Relaxed structures from a DFT study of interstitial O near the interface of amorphous Al2O3 on amorphous InGa3Zn2O8

They can include metastable forms and reference structures, such as a clean host or a free molecule. Learned potentials proposed many of the starting structures, and made any amorphous part.

A periodic cell (Al52Ga30In10O159Zn20), relaxed in r2SCAN:
271
Lattice="11 0 0 0 11 0 0 0 25.3497" pbc="T T T"
Ga 8.36 3.893 0.236
O 7.867 9.371 0.236
O 0.284 9.908 0.287
In 2.505 3.898 0.44
Zn 7.569 0.326 0.697
Zn 3.606 0.676 0.676
O 5.628 7.194 0.774
Ga 9.589 9.08 0.931
Ga 5.536 5.218 0.951
Ga 3.426 7.338 0.995
O 5.793 3.173 1.21
O 8.961 5.449 1.157
O 3.682 5.469 1.15
In 10.986 6.184 1.249
O 1.51 7.726 1.194
O 8.959 2.807 1.629
O 3.002 2.288 1.675
Zn 10.906 2.871 1.698
O 3.3 10.095 1.712
O 0.368 0.993 1.763
Zn 1.45 9.704 1.898
O 8.998 10.548 2.137
O 6.276 0.333 2.158
O 0.799 4.452 2.319
O 9.876 7.786 2.334
Ga 6.034 2.069 2.619
O 6.023 5.471 2.782
Zn 8.318 6.375 2.775
O 3.931 7.816 2.764
O 7.279 7.976 3.102
Ga 10.307 0.369 3.153
Zn 8.664 3.635 3.304
Ga 5.634 7.259 3.255
Ga 3.865 9.846 3.432
In 7.299 9.995 3.439
Ga 2.834 1.997 3.453
O 0.391 9.824 3.603
O 4.657 2.513 3.876
Zn 4.803 4.556 3.917
O 0.976 6.711 3.86
O 7.263 2.382 3.977
Ga 10.735 8.059 3.959
O 2.875 0.326 4.114
Ga 1.289 4.804 4.069
O 10.014 1.827 4.288
O 8.718 5.207 4.312
Zn 2.825 7.119 4.316
O 5.438 9.781 4.378
O 1.767 2.93 4.577
O 3.127 5.192 4.664
O 8.637 10.647 4.939
O 2.981 8.898 5.024
O 5.19 7.196 5.102
Zn 1.632 10.326 5.126
Ga 8.334 1.488 5.245
Ga 5.523 2.421 5.571
O 5.915 4.237 5.617
O 10.08 7.984 5.648
Zn 10.727 2.911 5.843
O 0.55 4.696 5.81
Ga 4.672 8.826 5.932
O 6.705 1.173 6.243
In 7.817 4.967 6.227
Zn 4.814 5.876 6.397
O 8.798 2.858 6.496
In 2.482 3.827 6.515
Zn 10.77 6.292 6.608
In 9.103 9.518 6.672
O 0.619 10.281 6.705
O 4.091 2.39 6.758
O 4.59 10.403 6.981
O 7.101 9.111 7.251
O 0.98 2.476 7.415
O 9.201 5.733 7.49
O 1.334 7.028 7.508
Ga 6.351 10.771 7.454
O 6.332 5.971 7.629
Zn 1.531 0.617 7.739
O 3.668 5.059 7.726
O 4.231 7.971 7.696
Ga 0.882 8.734 7.772
O 8.848 0.229 8.04
Ga 4.49 1.843 8.47
In 8.037 2.178 8.453
O 10.13 8.915 8.496
Ga 3.837 9.691 8.596
Zn 2.913 6.675 8.688
O 3.17 0.658 8.849
O 6.147 1.053 8.832
In 6.191 7.745 8.793
Ga 5.445 4.77 8.909
O 7.138 3.951 9.037
O 2.052 9.405 8.977
Ga 0.391 2.739 9.191
Zn 8.807 5.117 9.264
O 9.663 3.189 9.53
O 0.344 0.831 9.573
O 5.367 9.537 9.645
Ga 9.77 10.782 9.629
O 4.505 3.243 9.655
O 1.64 3.944 9.808
O 4.89 6.243 9.926
O 7.861 7.215 9.941
Ga 9.577 7.853 9.934
O 10.239 6.203 10.267
Zn 1.981 0.027 10.359
O 8.545 1.014 10.545
Zn 5.988 0 10.718
O 2.317 6.902 10.711
Ga 3.094 3.299 10.825
O 9.954 9.419 10.952
In 0.858 5.395 11.22
O 3.012 9.832 11.405
O 7.756 0.145 11.45
O 2.375 1.73 11.479
In 9.215 2.688 11.715
Zn 7.722 6.341 11.746
Ga 4.281 6.415 11.691
O 3.482 4.659 12.029
Ga 2.182 8.341 11.956
O 5.122 1.121 12.098
O 0.045 3.584 12.082
O 8.194 4.516 12.126
O 5.964 6.985 12.337
Zn 3.596 0.18 12.673
O 10.272 1.118 12.831
Ga 1.042 1.574 12.789
Ga 9.796 9.155 12.801
O 8.422 7.903 12.917
O 3.446 7.489 13.04
O 0.597 8.352 12.998
O 0.715 5.677 13.315
Ga 6.171 1.88 13.365
O 1.872 0.061 13.538
Ga 6.652 8.291 13.491
O 8.012 2.173 13.614
O 5.974 3.705 13.646
Al 7.81 4.121 13.818
Zn 4.102 4.165 13.76
O 6.441 10.075 13.771
Al 0.18 4.104 13.873
O 1.39 2.81 14.046
Al 0.72 7.102 14.286
O 9.684 10.054 14.4
Ga 9.422 0.979 14.562
O 9.536 4.063 14.576
O 7.485 5.641 14.772
Al 3.734 7.534 14.851
O 4.189 5.731 15.026
O 5.518 1.409 15.111
O 5.76 7.643 15.085
O 3.36 9.345 15.112
Al 1.981 10.497 15.173
O 2.083 6.86 15.33
O 10.319 7.311 15.3
Al 6.448 10.882 15.308
O 3.304 3.461 15.528
Al 5.871 5.819 15.616
Al 8.766 6.522 15.717
Al 1.508 2.538 15.82
O 8.058 0.393 15.893
O 10.551 1.935 15.872
O 0.831 4.326 15.858
Al 2.54 5.165 15.864
Al 9.941 9.026 15.883
O 2.317 0.975 16.061
O 8.278 8.252 16.088
O 0.651 9.689 16.062
Al 4.812 2.729 16.166
Al 9.847 3.598 16.368
O 5.847 4.157 16.475
O 5.747 9.841 16.525
Al 6.603 8.25 16.729
Al 4.081 9.398 16.75
O 8.149 2.898 16.945
O 9.031 5.215 16.92
O 4.098 7.679 17.018
O 6.729 6.407 17.167
Al 7.367 4.447 17.357
Al 8.039 1.234 17.462
O 2.642 5.324 17.613
O 4.381 1.974 17.665
O 2.926 10.22 17.672
O 1.617 2.606 17.773
Al 1.163 9.648 17.798
Al 2.75 1.056 17.924
Al 2.927 7 18.148
O 10.393 3.507 18.192
O 1.471 7.981 18.243
O 10.275 9.148 18.178
O 6.614 0.65 18.33
Al 1.272 4.368 18.36
O 9.433 0.849 18.487
Al 10.996 1.842 18.539
O 6.918 8.575 18.458
O 0.97 0.256 18.594
O 0.201 5.762 18.608
Al 7.325 6.872 18.921
Al 9.541 5.088 18.956
Al 10.823 7.473 18.972
O 7.588 4.805 19.079
O 9.068 6.892 19.088
Al 5.214 1.593 19.213
Al 6.458 10.101 19.376
Al 9.531 10.287 19.369
O 3.473 0.973 19.678
O 4.809 9.385 19.663
O 3.541 6.824 19.776
O 6.04 2.946 20.133
O 1.973 4.269 20.079
O 6.044 6.473 20.088
O 8.031 10.097 20.239
O 0.549 1.938 20.256
Al 1.065 0.189 20.487
Al 6.232 4.733 20.524
O 5.796 0.498 20.625
Al 4.987 7.858 20.64
O 2.18 9.772 20.601
O 9.863 4.724 20.681
O 0.259 7.529 20.695
Al 3.86 10.506 20.678
Al 3.024 5.524 20.827
O 10.512 10.377 20.799
Al 1.394 3.057 21.257
O 4.455 4.638 21.404
Al 6.648 1.851 21.481
Al 0.12 5.853 21.541
Al 1.807 8.175 21.54
O 6.322 8.593 21.647
O 1.877 6.271 21.933
O 3.671 8.206 21.892
Al 7.688 9.578 21.902
O 8.331 2.361 21.974
O 7.267 4.902 22.036
Al 8.954 4.23 22.152
O 1.097 0.438 22.285
O 2.775 2.474 22.264
O 0.492 3.999 22.405
O 4.002 10.943 22.489
Al 10.71 10.203 22.605
Al 4.214 3.425 22.676
O 9.181 9.069 22.729
O 5.706 2.488 22.85
O 9.858 6.047 22.78
O 7.19 0.107 22.863
O 0.903 8.856 23.047
Al 2.574 0.846 23.053
Al 8.524 1.37 23.46
Al 6.652 5.777 23.457
O 5.076 6.398 23.483
Al 4.29 7.922 23.489
Al 5.462 10.804 23.53
Al 9.318 7.487 23.559
O 10.026 0.491 23.889
O 9.317 3.777 23.949
Al 0.082 3.985 24.08
O 7.653 7.119 24.061
O 5.451 9.15 24.173
O 4.103 3.503 24.44
O 2.956 8.027 24.64
O 2.156 0.574 24.707
Al 5.758 2.603 24.771
O 6.693 4.581 24.835
Al 1.129 8.402 24.785
O 5.173 0.875 24.897
O 7.587 1.927 24.869
O 0.974 5.181 25.001
O 10.341 7.713 24.997
O 0.55 2.613 25.098
Al 6.648 8.199 25.088
Al 0.447 0.766 25.239

A periodic cell (Al52Ga30In10O159Zn20), relaxed in r2SCAN:
271
Lattice="11 0 0 0 11 0 0 0 25.3497" pbc="T T T"
Ga 8.349 3.897 0.221
O 7.859 9.379 0.214
O 0.266 9.901 0.275
In 2.492 3.909 0.441
Zn 7.557 0.326 0.713
Zn 3.576 0.682 0.677
O 5.598 7.2 0.727
Ga 9.576 9.089 0.92
Ga 5.53 5.237 0.954
Ga 3.426 7.348 0.999
O 8.944 5.457 1.138
O 5.777 3.192 1.203
O 3.674 5.475 1.151
In 10.975 6.19 1.235
O 1.504 7.727 1.182
O 8.969 2.814 1.599
O 2.98 2.292 1.669
Zn 10.916 2.858 1.698
O 3.29 10.092 1.707
O 0.351 0.978 1.757
Zn 1.437 9.709 1.888
O 8.983 10.552 2.13
O 6.283 0.354 2.191
O 0.79 4.46 2.295
O 9.863 7.795 2.312
Ga 6.046 2.099 2.613
Zn 8.297 6.411 2.742
O 6.018 5.516 2.782
O 3.925 7.82 2.774
O 7.26 8.009 3.073
Ga 10.288 0.369 3.164
Zn 8.697 3.689 3.253
Ga 5.625 7.298 3.305
Ga 3.859 9.859 3.427
Ga 2.838 2.02 3.454
In 7.309 10.017 3.483
O 0.389 9.83 3.588
O 0.965 6.729 3.826
O 7.287 2.471 3.936
O 4.66 2.558 3.854
Zn 4.796 4.594 3.906
Ga 10.714 8.071 3.943
Ga 1.274 4.827 4.043
O 2.881 0.345 4.109
O 10.029 1.884 4.25
O 8.745 5.254 4.273
Zn 2.798 7.144 4.331
O 5.431 9.757 4.368
O 1.761 2.963 4.556
O 3.119 5.22 4.65
O 8.716 10.697 4.915
O 2.972 8.919 5.03
O 5.186 7.218 5.144
Zn 1.621 10.348 5.11
Ga 8.344 1.54 5.19
Ga 5.535 2.469 5.539
O 5.942 4.284 5.61
O 10.044 8.011 5.615
Zn 10.749 2.939 5.82
O 0.539 4.738 5.784
Ga 4.649 8.855 5.949
O 6.689 1.144 6.076
In 7.857 5.008 6.181
Zn 4.852 5.882 6.425
O 8.794 2.876 6.48
In 2.486 3.917 6.485
Zn 10.79 6.368 6.584
O 4.084 2.468 6.696
In 9.2 9.611 6.717
O 0.588 10.291 6.678
O 4.582 10.458 6.95
O 7.152 9.193 7.19
O 1.027 2.529 7.383
O 1.429 7.054 7.413
Ga 6.351 10.828 7.367
O 9.241 5.73 7.459
Zn 1.508 0.625 7.722
O 3.675 5.115 7.737
O 6.373 6.017 7.655
O 4.279 8.055 7.761
Ga 0.924 8.736 7.758
O 8.932 0.266 8.138
Ga 4.475 1.95 8.406
O 10.183 8.743 8.409
In 8.102 2.248 8.462
Ga 3.906 9.806 8.625
O 6.17 1.214 8.652
Zn 2.928 6.719 8.715
In 6.234 7.86 8.749
O 3.192 0.749 8.83
O 2.095 9.511 8.893
Ga 5.527 4.861 8.96
Ga 0.45 2.799 9.147
O 7.202 4.023 9.146
Zn 8.802 5.219 9.238
O 0.385 0.908 9.507
O 9.734 3.28 9.489
O 4.564 3.327 9.62
O 5.536 9.752 9.583
Ga 9.691 0.053 9.879
O 1.65 4.004 9.861
Ga 9.549 7.965 9.932
O 4.887 6.334 9.957
O 7.823 7.343 9.957
Zn 1.989 0.07 10.312
O 10.073 6.273 10.412
Zn 6.361 0.294 10.504
O 8.238 1.119 10.55
O 2.123 6.952 10.649
Ga 3.167 3.426 10.791
O 9.826 9.514 10.961
In 0.75 5.436 11.234
O 3.02 9.819 11.311
O 2.635 1.799 11.47
In 9.138 2.773 11.574
Zn 7.901 6.414 11.748
Ga 4.471 6.429 11.764
O 10.652 1.006 11.918
Ga 2.192 8.328 11.918
O 5.431 1.007 12.047
O 3.62 4.711 12.043
O 10.946 3.639 12.11
O 8.19 4.549 12.176
O 6.113 6.954 12.427
Zn 3.833 0.087 12.515
Ga 1.294 1.532 12.701
Ga 9.875 9.279 12.933
O 3.52 7.519 12.982
O 8.532 7.953 12.976
O 10.22 0.236 13.076
O 0.643 8.405 13.059
O 0.701 5.679 13.346
Ga 6.31 1.79 13.421
O 2.112 0.066 13.49
O 8.178 2.065 13.601
Ga 6.772 8.269 13.585
O 6.073 3.602 13.688
Zn 4.221 4.132 13.746
O 6.515 10.057 13.832
Al 0.129 4.099 13.893
Al 7.84 4.125 13.851
O 1.152 2.649 14.061
Al 0.724 7.113 14.319
O 9.508 4.072 14.661
O 9.546 9.919 14.723
Ga 9.352 0.838 14.79
O 7.478 5.616 14.828
Al 3.775 7.516 14.816
O 4.219 5.7 14.993
O 5.485 1.353 15.1
O 5.783 7.619 15.129
O 3.432 9.31 15.125
Al 2.051 10.458 15.13
O 2.132 6.841 15.293
O 3.292 3.407 15.431
O 10.371 7.227 15.41
Al 6.397 10.831 15.379
Al 5.866 5.801 15.664
Al 8.805 6.441 15.748
Al 1.47 2.496 15.819
O 0.863 4.289 15.803
Al 2.549 5.131 15.819
O 7.939 0.423 16.003
O 10.478 1.884 15.974
O 0.749 9.604 16.036
O 2.288 0.94 16.054
Al 9.98 8.905 16.109
Al 4.784 2.687 16.15
O 8.285 8.106 16.204
Al 9.757 3.542 16.432
O 5.807 4.117 16.484
O 5.759 9.775 16.596
Al 6.612 8.181 16.803
Al 4.096 9.331 16.79
O 8.083 2.882 17.035
O 8.99 5.17 16.992
O 4.098 7.621 17.049
O 6.654 6.335 17.255
Al 7.297 4.44 17.42
Al 7.964 1.228 17.57
O 2.632 5.277 17.579
O 4.358 1.947 17.661
O 2.955 10.205 17.676
O 1.605 2.576 17.755
Al 1.226 9.621 17.767
Al 2.738 1.03 17.913
Al 2.911 6.944 18.148
O 10.242 9.11 18.09
O 10.386 3.474 18.203
O 1.464 7.954 18.25
O 6.554 0.606 18.398
Al 1.266 4.332 18.351
O 9.409 0.819 18.504
Al 10.979 1.798 18.514
O 6.914 8.522 18.531
O 0.953 0.21 18.565
O 0.194 5.728 18.588
Al 9.531 5.058 18.966
Al 7.316 6.822 18.993
Al 10.826 7.426 18.977
O 7.565 4.782 19.141
O 9.068 6.864 19.122
Al 5.169 1.556 19.235
Al 6.425 10.04 19.449
Al 9.52 10.248 19.35
O 4.755 9.35 19.641
O 3.433 0.952 19.681
O 3.516 6.778 19.778
O 6.017 2.897 20.149
O 1.958 4.239 20.071
O 6.016 6.435 20.142
O 0.541 1.901 20.23
O 8.034 10.122 20.248
Al 1.061 0.155 20.466
Al 6.199 4.689 20.558
Al 4.956 7.832 20.63
O 2.171 9.745 20.596
O 5.728 0.45 20.665
O 9.862 4.693 20.686
O 0.259 7.49 20.692
Al 3.848 10.482 20.69
Al 3.007 5.487 20.839
O 10.523 10.31 20.763
Al 1.374 3.02 21.245
O 4.431 4.592 21.408
Al 6.627 1.796 21.502
Al 1.799 8.152 21.54
Al 0.116 5.817 21.557
O 6.314 8.633 21.564
O 1.87 6.245 21.945
O 3.659 8.193 21.886
Al 7.683 9.588 21.906
O 8.312 2.342 21.964
O 7.253 4.871 22.049
Al 8.932 4.198 22.143
O 1.068 0.42 22.265
O 2.752 2.443 22.259
O 0.491 3.976 22.399
O 3.966 10.918 22.506
Al 10.698 10.184 22.59
Al 4.189 3.387 22.682
O 9.171 9.06 22.72
O 9.846 6.026 22.782
O 7.171 0.117 22.855
O 5.683 2.455 22.859
O 0.892 8.84 23.037
Al 2.539 0.821 23.051
O 5.067 6.394 23.431
Al 8.519 1.383 23.47
Al 6.639 5.772 23.453
Al 4.276 7.914 23.486
Al 5.438 10.811 23.533
Al 9.312 7.475 23.552
O 10.012 0.483 23.878
O 9.307 3.737 23.932
O 7.638 7.124 24.038
Al 0.073 3.966 24.073
O 5.455 9.145 24.133
O 4.083 3.49 24.44
O 2.95 8.029 24.636
O 2.131 0.553 24.704
Al 5.739 2.596 24.779
O 6.684 4.59 24.832
Al 1.121 8.398 24.781
O 5.158 0.865 24.914
O 7.565 1.924 24.873
O 0.956 5.175 24.986
O 10.332 7.707 24.985
O 0.544 2.6 25.089
Al 6.642 8.207 25.072
Al 0.426 0.756 25.238

A periodic cell (Al52Ga30In10O159Zn20, charge +1, net moment 1 μB), relaxed in r2SCAN:
271
Lattice="11 0 0 0 11 0 0 0 25.3497" pbc="T T T"
O 7.847 9.354 0.218
Ga 8.309 3.91 0.306
O 0.272 9.901 0.305
In 2.514 3.876 0.428
Zn 7.514 0.288 0.653
Zn 3.607 0.652 0.699
O 5.578 7.182 0.687
Ga 9.567 9.078 0.94
Ga 5.526 5.224 0.95
Ga 3.419 7.324 1.02
O 8.934 5.474 1.142
O 5.825 3.182 1.2
O 3.67 5.449 1.154
O 1.5 7.718 1.214
In 10.977 6.183 1.267
O 8.969 2.822 1.65
O 3.011 2.276 1.682
Zn 10.917 2.866 1.724
O 3.276 10.078 1.733
O 0.36 0.989 1.786
Zn 1.426 9.681 1.929
O 8.971 10.541 2.129
O 6.264 0.343 2.162
O 0.772 4.462 2.338
O 9.85 7.776 2.335
Ga 6.033 2.08 2.622
O 6.002 5.502 2.786
Zn 8.289 6.375 2.79
O 3.923 7.797 2.785
O 7.247 7.988 3.083
Ga 10.269 0.361 3.162
Zn 8.693 3.621 3.349
Ga 5.615 7.278 3.331
Ga 2.82 2.002 3.463
Ga 3.833 9.859 3.455
In 7.278 10.006 3.455
O 0.352 9.814 3.613
O 4.646 2.537 3.871
Zn 4.774 4.57 3.904
O 0.945 6.714 3.882
O 7.246 2.409 3.99
Ga 10.688 8.051 3.972
O 2.83 0.333 4.133
Ga 1.261 4.813 4.087
O 9.982 1.852 4.274
O 8.715 5.216 4.331
Zn 2.791 7.128 4.338
O 5.41 9.78 4.386
O 1.744 2.944 4.574
O 3.109 5.202 4.681
O 8.645 10.661 4.933
O 2.944 8.912 5.031
Zn 1.577 10.324 5.141
O 5.164 7.229 5.159
Ga 8.311 1.493 5.255
Ga 5.526 2.454 5.561
O 5.925 4.274 5.627
O 9.986 7.947 5.635
Zn 10.72 2.886 5.839
O 0.519 4.688 5.836
Ga 4.62 8.867 5.959
O 6.675 1.167 6.207
In 7.833 4.974 6.257
Zn 4.829 5.858 6.396
O 8.779 2.853 6.523
In 2.456 3.838 6.52
Zn 10.728 6.301 6.606
O 4.077 2.436 6.731
In 9.104 9.535 6.695
O 0.489 10.236 6.683
O 4.525 10.462 6.978
O 7.058 9.152 7.187
O 0.957 2.415 7.393
Ga 6.293 10.799 7.443
O 1.341 7.015 7.457
O 9.183 5.746 7.569
Zn 1.466 0.533 7.744
O 3.674 5.071 7.726
O 6.333 6.042 7.675
O 4.181 8.053 7.743
Ga 0.815 8.69 7.778
O 8.833 0.212 8.089
Ga 4.442 1.901 8.445
In 8.001 2.179 8.493
O 10.066 8.714 8.457
Ga 3.815 9.797 8.641
Zn 2.908 6.699 8.658
In 6.141 7.852 8.728
O 6.105 1.134 8.774
O 3.114 0.746 8.868
Ga 5.421 4.827 8.921
O 1.982 9.548 8.86
O 7.103 3.984 9.031
Ga 0.359 2.711 9.147
Zn 8.779 5.019 9.29
O 9.651 3.196 9.536
O 5.423 9.701 9.593
O 0.241 0.876 9.669
O 4.506 3.281 9.665
O 1.637 3.908 9.736
Ga 9.577 10.969 9.791
O 4.783 6.312 9.911
Ga 9.473 7.937 9.995
O 7.645 7.832 10.214
Zn 1.884 0.04 10.342
O 9.97 6.209 10.456
O 2.008 6.969 10.545
O 8.209 1.017 10.574
Zn 6.257 0.178 10.669
Ga 3.075 3.281 10.796
O 9.939 9.537 10.962
In 0.848 5.351 11.09
O 2.991 9.819 11.281
O 2.427 1.709 11.488
In 9.192 2.544 11.703
Ga 4.455 6.248 11.729
Ga 2.232 8.292 11.847
O 0.044 3.583 12.024
O 3.41 4.641 12.026
Ga 7.147 7.817 12.05
O 5.266 1.025 12.171
O 8.266 4.367 12.185
O 6.749 9.714 12.267
Zn 9.303 5.923 12.395
O 6.101 6.455 12.445
Zn 3.627 0.158 12.533
O 10.311 1.049 12.802
Ga 1.083 1.528 12.789
O 8.854 7.755 12.77
Ga 10.029 9.255 12.81
O 3.559 7.463 12.852
O 0.725 8.411 13.013
O 0.278 5.776 13.201
O 1.942 0.037 13.511
O 6.854 10.168 13.51
Ga 6.2 1.708 13.569
O 8.036 2.038 13.687
O 5.991 3.561 13.698
Zn 4.151 4.095 13.73
Al 0.164 4.085 13.83
Al 7.777 4.033 13.869
O 1.393 2.813 14.002
Al 0.663 7.13 14.272
O 9.653 10.078 14.395
O 9.537 4.008 14.534
Ga 9.419 0.987 14.614
Al 3.839 7.51 14.674
O 7.526 5.584 14.823
O 4.204 5.679 14.92
O 2.116 6.793 15.119
O 3.341 9.258 15.079
O 5.654 7.641 15.195
Al 2.018 10.473 15.162
O 5.495 1.456 15.307
O 10.294 7.361 15.315
O 3.259 3.473 15.527
Al 5.868 5.882 15.569
Al 1.509 2.539 15.795
O 0.796 4.353 15.754
Al 2.551 5.181 15.819
Al 8.709 6.6 15.801
O 10.574 1.952 15.883
Al 9.909 9.072 15.908
O 8.147 0.432 16.048
O 2.308 0.977 16.032
O 0.637 9.706 16.04
O 8.274 8.328 16.136
Al 4.752 2.845 16.25
Al 6.389 0.362 16.349
Al 9.937 3.704 16.324
O 5.814 4.23 16.518
O 5.664 9.844 16.573
Al 6.575 8.278 16.675
Al 4.024 9.271 16.738
O 8.237 3.046 16.812
O 9.137 5.295 16.941
O 6.851 6.409 17.131
O 4.043 7.608 17.145
Al 7.398 4.543 17.29
Al 8.271 1.474 17.503
O 2.572 5.316 17.575
O 2.895 10.204 17.602
O 4.296 2.018 17.701
O 1.615 2.619 17.753
Al 1.14 9.653 17.779
Al 2.726 1.034 17.908
O 6.623 1.043 17.991
O 10.432 3.541 18.187
Al 2.846 6.964 18.199
O 10.257 9.193 18.181
O 1.421 7.993 18.265
Al 1.263 4.37 18.404
O 6.846 8.524 18.468
O 0.979 0.261 18.589
O 9.489 0.952 18.602
Al 0.061 1.881 18.554
O 0.223 5.786 18.688
Al 9.546 5.112 18.939
Al 7.301 6.839 18.92
O 7.597 4.781 19.048
Al 10.791 7.499 19.013
O 9.047 6.907 19.116
Al 5.227 1.59 19.184
Al 9.542 10.333 19.378
O 4.647 9.249 19.649
O 3.448 0.929 19.669
Al 6.385 9.706 19.741
O 3.453 6.738 19.823
O 1.962 4.224 20.107
O 5.996 6.398 20.072
O 6.067 2.86 20.193
O 8.062 10.12 20.226
O 0.565 1.929 20.267
O 5.843 0.39 20.415
Al 1.057 0.181 20.491
Al 6.23 4.654 20.516
Al 4.855 7.726 20.611
O 2.119 9.731 20.61
Al 3.784 10.446 20.628
O 9.855 4.737 20.668
O 0.209 7.529 20.75
O 10.503 10.387 20.824
Al 2.987 5.453 20.894
Al 1.392 3.02 21.294
O 6.371 8.675 21.341
O 4.445 4.579 21.406
Al 6.7 1.671 21.525
Al 0.087 5.838 21.546
Al 1.764 8.155 21.573
O 3.637 8.17 21.911
Al 7.736 9.62 21.916
O 8.37 2.363 21.964
O 7.272 4.877 22.023
O 1.831 6.233 21.971
Al 8.952 4.216 22.106
O 1.101 0.441 22.289
O 2.772 2.459 22.297
O 0.439 3.944 22.413
O 3.999 10.935 22.428
Al 10.712 10.231 22.631
O 7.058 0.104 22.719
Al 4.243 3.366 22.672
O 5.714 2.41 22.848
O 9.836 5.965 22.837
O 9.185 9.078 22.768
Al 2.582 0.821 23.055
O 0.892 8.863 23.075
Al 6.65 5.76 23.429
O 5.082 6.391 23.368
Al 4.252 7.882 23.506
Al 5.437 10.8 23.495
Al 8.787 1.761 23.591
Al 9.324 7.466 23.566
O 10.073 0.563 23.93
O 9.319 3.597 23.968
O 7.634 7.13 23.997
Al 0.094 3.977 24.098
O 5.473 9.114 24.058
O 4.131 3.48 24.438
O 2.173 0.543 24.712
O 2.944 8.013 24.663
Al 5.76 2.556 24.765
O 6.706 4.601 24.825
Al 1.117 8.4 24.811
O 5.17 0.825 24.905
O 7.573 1.916 24.88
O 0.963 5.182 25.011
O 10.332 7.701 25.006
Al 6.636 8.19 25.049
O 0.598 2.617 25.122
Al 0.476 0.757 25.274
